DFT results

- lead titanate [Amm2, orthorhombic]: GW (G₀W₀@PBE) calculated minimum vertical band gap 4.177 eV
- BaSrTiRuO6 [P4mm, tetragonal], biaxially strained by -1.5% in the (110) plane: CHGNet 0.3.0 (machine-learned potential) average volume per atom 13 Å³/atom